According to rev-vdW-DF2, TiMoReS6 (Cm) (+1.2% uniaxial strain along [100]) has an atomic volume of 17.9 A^3/atom.
At the LDA (VWN) level, trigonal In₃AlNAs₃ (P3m1) shows a calculated band gap Eg of 0.00 eV.
According to DSH, tetragonal SrYF₅ (P4/mmm) (at the lattice parameters of SrLaF₅) has a calculated minimum vertical band gap of 11.05 eV.
According to MN12-SX, tetragonal Ba₅Bi₂OTe (P4/mmm) has a calculated minimum vertical band gap of 1.000 eV.
According to rVV10, triclinic C₂H₈Cl₂N₄Te₂Zn (P1̄) (remark: doubtful) has a hole eff. mass (directional harmonic avg.) of 2.538 m0.
According to RPA@r2SCAN, tetragonal ScPb₂TaO₆ (I4/m) (remark: doubtful: it includes the strain energy of another functional's geometry) has a heat of formation of -2.59 eV per atom.
At the PBEsol+DMFT level, MnGa2Se4 (I-4) (+0.5% uniaxial strain along [001]) shows a largest lasting magnetic moment of any d shell in the paramagnetic regime of 4.809 μ_B and a largest equal-time local magnetic moment of any d shell of 4.830 μ_B.
According to DFT-PBEsol, Cr2AgSe4 (Fd-3m) (spins parallel) has an atomic volume of 20.7 A^3/atom.
According to SevenNet-l3i5 (machine-learned potential), orthorhombic V₁₁Mo (Immm) (uniaxial strain ∥ [010]: -0.75%) has an atomic volume of 13.6 A^3/atom.
At the SevenNet-l3i5 (machine-learned potential) level, tetragonal Pd₈SeS (P4̄) (uniaxial strain ∥ [100]: +1.6%) shows an atomic volume of 15.8 A^3/atom.
According to DFT-HSE06, trigonal ScAgS₂ (P3m1) has a bulk modulus of 71 GPa.
According to HSE06+D3, monoclinic AsOFCl₂ (P2₁/c) has a calculated minimum vertical band gap of 5.067 eV.